Computed values

tetragonal (P42/nmc) Hf0.5Zr0.5O2 with Mg on 3.12% of the cation sites and compensating vacancies on 1.56% of the O sites (clamped to the polar phase's (111) plane at +2% biaxial strain, in its own lowest orientation, one quasi-random Zr16Hf15MgO63 cell) was studied in r2SCAN+rVV10 (remark: this method missed its lab check; the tetragonal cell is distorted, and is tetragonal only on average), where its mean static permittivity (at fixed strain) equals 28.2, its static permittivity normal to the film (at fixed strain, with its fourfold axis at about 55° to the film's normal) equals 27.0, its lowest principal static permittivity (at fixed strain) equals 19.9, its middle principal static permittivity (at fixed strain) equals 30.9 and its highest principal static permittivity (at fixed strain) equals 33.9.

the gas-phase reaction [BCl2(OH)]2 → 2 BCl2(OH) was studied in ωB97M-V//PBE0-D3(BJ) in PySCF (remark: not checked against measurements; the dimer is a loose pair), where its dissociation enthalpy at 298 K equals 21.7 kJ/mol.

Within r2SCAN+rVV10, hexafluorobutadiene adsorbed on a free monolayer of MoS2 (0.72 intact molecules per nm²) is found to have a deformation energy of the surface of 0.00 eV, a deformation energy of the adsorbate of 0.06 eV, an interaction energy of the deformed adsorbate and surface of -0.52 eV and a nonlocal dispersion term of the adsorption energy of -0.37 eV.

Ta on Al's site in α-Al2O3 [R-3c] (charge +2, no free-carrier scattering, 1e20 defects/cm³, averaged over directions) was studied in r2SCAN + T-matrix and Boltzmann transport (remark: this method missed its lab check on dopants that give free carriers; the defect's scattering is probably a little low; may not be converged in the phonon mesh), where its lattice thermal conductivity at 300 K (with only the defect's force-constant change) equals 33.0 W/(m K).

magnesium substituting for indium together with added hydrogen near the amorphous Al$_2$O$_3$/amorphous In$_3$GaZn$_2$O$_8$ interface (2.4 Å from interface 1 on the amorphous In$_3$GaZn$_2$O$_8$ side) was studied in HSE06 (remark: one site in one model; this method missed its lab check), where its isotropic O-17 hyperfine coupling of the atom with the most spin (charge state +1) equals -41.7 MHz.

Within r2SCAN ΔSCF, Bi on Si's site next to interstitial N in diamond cubic Si [Fd-3m] (charge 0, atom: N with 3 Si at 1.72 to 1.77 Å, part of the defect) (remark: such values missed their lab check; one k-point can split like atoms by about 0.3 eV) is found to have a core-level N 1s binding-energy shift (relative to N on Si's site at charge -1) of -0.44 eV, an initial-state part of the N 1s shift (relative to N on Si's site at charge -1) of -0.68 eV and a final-state (screening) part of the N 1s shift (relative to N on Si's site at charge -1) of 0.24 eV.

Within r²SCAN, a free-standing (111) slab, 0.71 nm thick, of Al$_3$Sc [Pm-3m] (3 layers of atoms, upper face decorated with ordered nitrogen adatoms (3.5 nm⁻²), J ∥ [10-1], T = 300 K) (remark: not checked against measurements) is found to have a ballistic conductance per width of 3.79 G₀/nm, a ballistic conductance per cross-sectional area of 0.414 ×10¹⁵ S/m², a ratio to the bulk's ballistic conductance per area of 0.725 and a ratio to the bulk's conductivity (at the same constant relaxation time) of 0.330.

the gas-phase reaction Rh(acac)(cod) → Rh(cod) + acac (acac: acetylacetonate, cod: 1,5-cyclooctadiene) was studied in RPBE//PBE0-D3(BJ) (remark: not checked against measurements), where its reaction enthalpy at 298 K equals 347.5 kJ/mol.

An N atom (in a molecule with no bond to the surface; bonded to 2 C and Hf; one of 3 alike) of intact adsorbed HfCp(NMe2)3 on CH$_3$-terminated amorphous SiO$_2$ (4.1 Si-CH$_3$ nm⁻²) (surface coverage 0.69 nm⁻²) was studied in r2SCAN ΔSCF on r2SCAN+rVV10 geometries (remark: its lab check passed, but had no case like this; one small patch, and a learned potential made the glass), where its core-level N 1s binding energy (from the vacuum level of the adsorbate-free surface, calibrated to one measured line) equals 402.11 eV.

the reaction Ta(GeH$_3$)Cl$_4$(g) + e⁻ → TaCl$_4$⁺(g) + GeH$_3$(g) + 2e⁻ was studied in r2SCAN-D4//ωB97X-D3(BJ) (remark: not checked against measurements), where its thermochemical threshold energy at 0 K equals 8.81 eV.

the gas-phase oxidative addition MoCp2 + H2O → MoHCp2(OH) was studied in ωB97M-V//ωB97X-D3(BJ) (remark: this method missed its lab check on transition metals' reaction enthalpies), where its reaction enthalpy at 298 K equals -63.8 kJ/mol, its Gibbs energy of reaction at 100 °C and 1 bar equals 2.1 kJ/mol, its Gibbs energy of reaction at 200 °C and 1 bar equals 19.0 kJ/mol, its Gibbs energy of reaction at 300 °C and 1 bar equals 35.8 kJ/mol and its Gibbs energy of reaction at 400 °C and 1 bar equals 52.2 kJ/mol.

An O atom (bonded to 1 In, 1 Ga and 1 Zn at 1.90 to 2.11 Å) in amorphous InGaZnO4 (defect-free, quenched sample 4) was studied in HSE06 on r2SCAN geometries (remark: such values missed their lab check; a learned potential made the glass), where its quadrupole coupling C_Q of ¹⁷O equals 5.18 MHz.

the reaction Ir(MeCp)(cod)* + O* → Ir(cod)* + cyclo[C(CH3)(O)CHCHCHCH]* on Ir(211) precovered with 7.7 O per nm² (1.82 nm² cell, cod: 1,5-cyclooctadiene) was studied in harmonic transition-state theory on rev-vdW-DF2 (remark: this method missed its lab check on clean surfaces' barriers; an adsorbed state may be short-lived; the path may rise further; the barrier may be too low, as DFT didn't follow the whole path; only an estimate, as no saddle converged; may be too fast, as any rise to the separated fragments isn't counted), where its log10 of the forward rate constant in s⁻¹ (200 °C, per site at unit coverages) equals -13.0, its log10 of the forward rate constant in s⁻¹ (300 °C, per site at unit coverages) equals -8.9 and its log10 of the forward rate constant in s⁻¹ (400 °C, per site at unit coverages) equals -6.1.

An In atom (bonded to 5 O; 3.77 Å from the defect) at interstitial H (charge -1; as H on metal; nearest metals Zn at 1.6 Å, Zn at 1.7 Å, Zn at 2.6 Å, Zn at 2.6 Å and Zn at 2.8 Å) in a-In-Zn-O (cation ratio In:Zn = 1:3) was studied in r²SCAN (remark: not checked against measurements; a learned potential made the glass; usually not the lowest form at this charge; includes a lasting rearrangement of the glass; without the cell's charged background, about 0.2 eV higher per unit of positive charge; with the core hole its sign may differ), where its initial-state In 1s binding-energy shift (relative to its element's mean in the defect-free film) equals 0.12 eV and its initial-state In 1s binding-energy shift (relative to the same atom without the defect) equals -0.07 eV.

An In atom (bonded to 5 O; to 6 O without the defect; 2.55 Å from the defect) at an O vacancy holding two H (charge 0; as two H on metals; the missing O was bonded to 1 In and 3 Zn; nearest metals Zn at 1.9 Å, Zn at 2.1 Å, Zn at 2.3 Å, In at 2.6 Å and Zn at 3.1 Å) in amorphous In-Ga-Zn oxide (In:Ga:Zn = 1:1:4) was studied in r²SCAN (remark: such values missed their lab check, which had only other elements; a learned potential made the glass), where its quadrupole coupling C_Q of ¹¹⁵In equals 139 MHz and its field-gradient asymmetry η equals 0.71.

the reaction SiCl2I* → SiCl2* + I* on Si-terminated NiSi2(111) was studied in rev-vdW-DF2 (remark: this method missed its lab check), where its activation barrier from the adsorbed reactant equals 0.71 eV.

perovskite SrTiO3 with 1 Mg for Ti and 1 O vacancy in 4 formula units (lowest arrangement found, stress-free, space group Pm) was studied in r2SCAN+rVV10 (remark: not checked against measurements), where its effective coordination number of Ti equals 5.5, its largest displacement of Ti from its ideal site equals 0.15 Å, its mean bond length of Mg equals 2.010 Å, its shortest bond of Mg equals 1.912 Å, its effective coordination number of Mg equals 4.7 and its largest displacement of Mg from its ideal site equals 0.17 Å.

A free-standing 2.32 nm thick (110) film of RhAl [Pm-3m] (11 atomic layers, 300 K, current along [1-10]) was studied in PBEsol on rescaled r2SCAN geometries (remark: not checked against measurements), where its ballistic conductance per width equals 10.6 G₀/nm, its ballistic conductance per cross-sectional area equals 0.355 ×10¹⁵ S/m², its ratio to the bulk's ballistic conductance per area equals 0.840 and its ratio to the bulk's conductivity (at the same constant relaxation time) equals 0.730.

Within RPBE on rescaled rev-vdW-DF2 geometries, Mo in place of one Ti atom 2.2 Å below the TiN(100) surface (remark: the same calculation in rev-vdW-DF2 missed its lab check on pure metals) is found to have a substitution energy (Mo taken from solid Mo, Ti returned to solid Ti) of 2.78 eV and a segregation energy (from the like site 4.2 Å deep, negative if this site is favored) of -0.28 eV.

Within r²SCAN, the γ-line for a rigid shift of 1/2[1-10] on the (111) plane of InP [F-43m] (on the shuffle plane, hole density n$_h$ = 10×10²⁰ /cm³ (free carriers)) (remark: not checked against measurements) is found to have a unstable stacking fault energy (relaxed only along the normal) of 974 mJ/m², a fraction of the slip at the energy's maximum (relaxed only along the normal) of 0.5 and a greatest restoring stress (relaxed only along the normal) of 7.88 GPa.

the gas-phase dissociative ionization e⁻ + GaH2(OSiMe3) → GaH(OSiMe3)⁺ (rearranged) + H + 2 e⁻ was studied in PBE0-D3(BJ)//ωB97X-D3(BJ) (remark: not checked against measurements), where its thermochemical threshold energy at 0 K equals 9.95 eV.

a near-interface oxygen vacancy at SiO$_2$/4H-SiC(11-20) (0.0 Å into the amorphous SiO2 from interface 1, total charge 0, reaction: Si-Si + H2 → Si-H + H-Si) was studied in HISS + transition-state theory with a kT/h prefactor (remark: one path at one site in one model; may include a change elsewhere in the stack; the reactants have a lower arrangement; not checked against measurements), where its log10 of the zero-point-corrected forward rate per second (at 125 °C) equals -12.8 and its log10 of the zero-point-corrected forward rate per second (at 400 °C) equals -2.0.

the •Si≡O3 defect near the interface of SiO$_2$ on Si-strained Si$_{0.5}$Ge$_{0.5}$(001) (3.6 Å into the amorphous SiO2 from interface 2, total charge 0, reaction: Si• + H2O → Si-OH + H) was studied in r2SCAN + harmonic transition-state theory (remark: one path at one site in one model; an end point may not be fully relaxed; the path dips below its start; only H's modes are counted; no tunnelling; not checked against measurements), where its kinetic isotope effect on the forward rate, hydrogen over deuterium (at 125 °C) equals 8.8 and its kinetic isotope effect on the forward rate, hydrogen over deuterium (at 400 °C) equals 3.5.

Within r²SCAN, Ru at the Σ3 (112)[1-10] symmetric tilt grain boundary in bcc Mo (one solute atom per 0.73 nm²) (remark: only its sign was checked against measurements) is found to have a Rice-Wang change in the work of separation per solute atom (negative if embrittling) (solute at its most stable site on either fracture surface) of -0.31 eV and a change in the work of separation per area (solute at its most stable site on either fracture surface) of -0.07 J/m².